tetragonal germanium(IV) oxide, substitutional Cr impurity at the Ge site (CrGe), M_tot = 2 μ_B at q = 0, M_tot = 3 μ_B at q = -1 by DD-r2SCAN (remark: such values missed their lab check) -> relaxation energy in charge state 0, from the equilibrium geometry of charge state -1 0.90 eV, SHR in charge state 0, from the geometry of charge state -1 11, energy of the effective phonon mode at charge 0, 1D configuration coordinate for the 0/-1 transition 77 meV, relaxation energy in charge state -1, from the equilibrium geometry of charge state 0 0.93 eV, SHR in charge state -1, from the geometry of charge state 0 11, energy of the effective phonon mode at charge -1, 1D configuration coordinate for the 0/-1 transition 78 meV